DFT results

When Cs2MgHgF6 [Fm-3m] is calculated with DD-RSH-CAM with spin-orbit coupling, the calculated VBM–CBM gap is 8.3 eV. We ran HSE06 on Be7Se2I10 [C222] and found that its calculated VBM–CBM gap is 4.2 eV.